| Formula | Symmetry | Method | Remark | Result |
|---|---|---|---|---|
| Al5 Co2 Ni2 Pt1 | R3m, No. 160 | PET-OMat-S (machine-learned potential) | - | Hill-averaged shear modulus GH 45.23 GPa; Young's modulus (Voigt–Reuss–Hill average) 124.3 GPa; C11 276.3 GPa; C12 122.0 GPa; C13 94.72 GPa; C33 301.5 GPa |
| zirconium orthogermanate | I-4m2, No. 119 | rigid-ion Morse (force field) | doubtful: it relaxed to a cell whose proportions differ from the given one's by over 8% | Hill-averaged shear modulus GH 82.69 GPa; Young's modulus (Voigt–Reuss–Hill average) 220.1 GPa; C11 437.3 GPa; C12 125.3 GPa; C13 143.6 GPa; C33 285.5 GPa |
| Cr1 Cu2 Ni5 | I4/mmm, No. 139 | MACE-MPA-0 (machine-learned potential) | - | Hill-averaged shear modulus GH 90.45 GPa; Young's modulus (Voigt–Reuss–Hill average) 232.2 GPa; C11 254.9 GPa; C12 144.5 GPa; C13 140.6 GPa; C33 248.8 GPa |
| CsRhS2 | R3m | PET-OMAD-S (machine-learned potential) | - | Hill-averaged shear modulus GH 35.04 GPa; Young's modulus (Voigt–Reuss–Hill average) 89.86 GPa; C11 129.6 GPa; C12 50.60 GPa; C13 39.32 GPa; C33 106.5 GPa |
| ordered Cd0.4Hg0.6S0.4Te0.6 | Cm, No. 8 | Stillinger-Weber (force field) | - | Hill-averaged shear modulus GH 20.27 GPa; Young's modulus (Voigt–Reuss–Hill average) 53.48 GPa; Hill-averaged Poisson ratio 0.320; polycrystalline longitudinal sound velocity 3.290 km/s; speed of sound (shear waves, polycrystal) 1.694 km/s; Debye temperature derived from elastic moduli 181.9 K |
| MnFe2Ni8 | C2/m | MEAM (force field) | - | Hill-averaged shear modulus GH 76.24 GPa; Young's modulus (Voigt–Reuss–Hill average) 200.3 GPa; Hill-averaged Poisson ratio 0.314; polycrystalline longitudinal sound velocity 5.745 km/s; speed of sound (shear waves, polycrystal) 2.994 km/s; Debye temperature derived from elastic moduli 444.6 K |
| As1 B1 Ba1 S4 | C2/m, No. 12 | PET-MAD-S 1.6+D3(BJ) (machine-learned potential) | - | Hill-averaged shear modulus GH 9.61 GPa; Young's modulus (Voigt–Reuss–Hill average) 25.83 GPa; Hill-averaged Poisson ratio 0.344; polycrystalline longitudinal sound velocity 3.474 km/s; speed of sound (shear waves, polycrystal) 1.696 km/s; Debye temperature derived from elastic moduli 194.2 K |
| CsRb2IrO4 | I-4m2 | SevenNet-0 (machine-learned potential) | - | Hill-averaged shear modulus GH 11.03 GPa; Young's modulus (Voigt–Reuss–Hill average) 28.95 GPa; C11 55.30 GPa; C12 28.78 GPa; C13 13.63 GPa; C33 28.78 GPa |
| Ag1 Ge1 Zr1 | P4/nmm, No. 129 | MACE-MPA-0 (machine-learned potential) | - | Hill-averaged shear modulus GH 57.02 GPa; Young's modulus (Voigt–Reuss–Hill average) 148.1 GPa; C11 185.6 GPa; C12 106.8 GPa; C13 81.96 GPa; C33 191.7 GPa |
| As6 Ga7 Sb1 | R3m, No. 160 | PET-OMat-S (machine-learned potential) | - | Hill-averaged shear modulus GH 36.40 GPa; Young's modulus (Voigt–Reuss–Hill average) 89.89 GPa; C11 110.1 GPa; C12 32.33 GPa; C13 26.18 GPa; C33 118.9 GPa |
| Au1 K1 Se2 | P4/mbm, No. 127 | SevenNet-0 (machine-learned potential) | - | Hill-averaged shear modulus GH 5.18 GPa; Young's modulus (Voigt–Reuss–Hill average) 13.77 GPa; C11 18.60 GPa; C12 9.75 GPa; C13 7.51 GPa; C33 38.60 GPa |
| Fe1 Pd8 | I4/mmm, No. 139 | EAM (force field) | - | Hill-averaged shear modulus GH 53.98 GPa; Young's modulus (Voigt–Reuss–Hill average) 148.4 GPa; C11 285.8 GPa; C12 129.7 GPa; C13 177.2 GPa; C33 240.5 GPa |